{"compound": "MoS3", "space_group": "P-421m, no. 113", "method": "TASK", "computed energy band gap [eV]": 0.00}
{"compound": "NbNiPt", "space_group": "Pma2, no. 28", "system": "on the lattice of NbCuNi", "method": "GGA-PBEsol", "computed energy band gap [eV]": 0.00}
{"compound": "TaWMo4CuIr", "space_group": "Pmm2, no. 25", "system": "+3% biaxial strain in the (010) plane", "method": "HISS", "computed energy band gap [eV]": 0.00}
{"compound": "Hf3TiS8", "system": "free-standing 2D crystal", "method": "GW (G0W0 from PBE)", "computed energy band gap [eV]": 2.33}
{"compound": "Mn2FeAl", "space_group": "Fm-3m, no. 225", "method": "r²SCAN+SOC", "remark": "not the ground state", "computed energy band gap [eV]": 0.00}
{"compound": "Ti4N3O", "space_group": "Cmmm", "method": "HSE", "computed energy band gap [eV]": 0.00}
{"compound": "Cs2CaSnO4", "space_group": "P-1, no. 2", "system": "P2/m order", "method": "HSE12s", "computed energy band gap [eV]": 3.92}
{"compound": "Rb3KZn2Pb2", "space_group": "Pm", "system": "on the lattice of Rb3KCd2Pb2", "method": "HSE", "computed energy band gap [eV]": 0.37}
{"compound": "WNi2", "space_group": "I4/mmm, no. 139", "system": "on the lattice of NbNi2", "method": "DFT-LDA", "computed energy band gap [eV]": 0.00}
{"compound": "Ba2TiSnO6", "space_group": "P4/mmm, no. 123", "method": "GW (G0W0 from PBE)", "computed energy band gap [eV]": 3.40}
{"compound": "Ba2ZnSeO6", "space_group": "Fm-3m, no. 225", "system": "-1.2% uniaxial strain along [001]", "method": "GGA-PBEsol", "computed energy band gap [eV]": 0.00}
{"compound": "ZnSn2Se3", "space_group": "I4/mmm", "method": "HSE", "computed energy band gap [eV]": 0.00}